First-principles data

aluminum nitride (AlN) (P6<sub>3</sub>mc), wurtzite structure, under a constant hydrostatic tension of 2 GPa, in shear on (0001) along [1-100], other stresses relaxed, stress and strain counted from the hydrostatic state by DFT (PBEsol) => true shear stress (at 1.4% shear strain) 1.54 GPa, true shear stress (at 3.5% shear strain) 3.84 GPa, true shear stress (at 7% shear strain) 7.48 GPa, true shear stress (at 10.5% shear strain) 10.7 GPa, true shear stress (at 14% shear strain) 13.5 GPa, true shear stress (at 17.5% shear strain) 15.8 GPa
gallium oxide (Ga<sub>2</sub>O<sub>3</sub>) (C2/m), β-gallia-type structure, axes b < c < a, β = 104°, in shear on (100) along [00-1], other stresses relaxed by RPBE => true shear stress (at 1.4% shear strain) 1.03 GPa, true shear stress (at 3.5% shear strain) 2.54 GPa, true shear stress (at 7% shear strain) 5.05 GPa, true shear stress (at 10.5% shear strain) 7.45 GPa, true shear stress (at 14% shear strain) 9.68 GPa, true shear stress (at 17.5% shear strain) 11.2 GPa
Ti (P63/mmc), in shear on (0001) along [1-100], other stresses relaxed by DFT (r2SCAN) (remark: in r2SCAN the structure is unstable, or nearly so, even before it's strained; sensitive to the electronic smearing) => true shear stress (at 1.4% shear strain) 0.74 GPa, true shear stress (at 3.5% shear strain) 1.82 GPa, true shear stress (at 7% shear strain) 3.49 GPa, true shear stress (at 10.5% shear strain) 4.83 GPa, true shear stress (at 14% shear strain) 5.79 GPa, true shear stress (at 17.5% shear strain) 6.36 GPa
gallium nitride (GaN) (P6<sub>3</sub>mc), wurtzite structure, in shear on (0001) along [2-1-10], other stresses relaxed by RPBE => true shear stress (at 21% shear strain) 15.1 GPa, true shear stress (at 24.5% shear strain) 16.4 GPa, true shear stress (at 28% shear strain) 17.2 GPa, true shear stress (at 31.5% shear strain) 17.4 GPa, true shear stress (at 35% shear strain) 17.0 GPa
iridium (Ir) (Fm-3m), in shear on (111) along [-1-12], other stresses relaxed by DFT (r2SCAN) => true shear stress (at 1.4% shear strain) 3.04 GPa, true shear stress (at 3.5% shear strain) 7.76 GPa, true shear stress (at 7% shear strain) 15.5 GPa, true shear stress (at 10.5% shear strain) 22.4 GPa, true shear stress (at 14% shear strain) 27.8 GPa
Ta (Im-3m), under a constant hydrostatic pressure of 4 GPa, in shear on (112) along [-1-11], other stresses relaxed, stress and strain counted from the hydrostatic state by DFT (r2SCAN) (remark: past the first instability in r2SCAN) => true shear stress (at 17.5% shear strain) 6.58 GPa, true shear stress (at 19.3% shear strain) 6.62 GPa, true shear stress (at 21% shear strain) 6.59 GPa, true shear stress (at 22.8% shear strain) 6.41 GPa, true shear stress (at 24.5% shear strain) 5.93 GPa
SiC (P63mc), 4H polytype, in shear on (11-20) along [0001], other stresses relaxed by DFT (PBEsol) => true shear stress (at 1.4% shear strain) 2.20 GPa, true shear stress (at 3.5% shear strain) 5.48 GPa, true shear stress (at 7% shear strain) 10.9 GPa, true shear stress (at 10.5% shear strain) 16.1 GPa, true shear stress (at 14% shear strain) 21.0 GPa, true shear stress (at 17.5% shear strain) 25.6 GPa
gallium arsenide (GaAs) (F-43m), ordered alloy formed by replacing 1 out of every 8 As atoms with Sb, neutral Ga8As7Sb cell of symmetry F-43m, in shear on (111) along [11-2], other stresses relaxed by RPBE => true shear stress (at 21% shear strain) 4.32 GPa, true shear stress (at 24.5% shear strain) 4.61 GPa, true shear stress (at 28% shear strain) 4.79 GPa, true shear stress (at 29.8% shear strain) 4.80 GPa, true shear stress (at 31.5% shear strain) 4.79 GPa, true shear stress (at 35% shear strain) 4.64 GPa